* V₂W (P-3m1): r²SCAN density 11.18 g/cm³, energy above competing phases 0 meV/atom, cohesive energy 5.83 eV/atom, states at Fermi level 1.12 per eV per atom